First-principles data

compound, space group, case, method, Bader charge of the V atom in charge state 0 [e], Bader charge of the V atom in charge state -1 [e]
luzonite Ga₀.₇₅Al₀.₂₅As, "P4̄3m, cubic", "vanadium-on-aluminum substitution, chemically ordered alloy", r²SCAN, 1.24, 1.11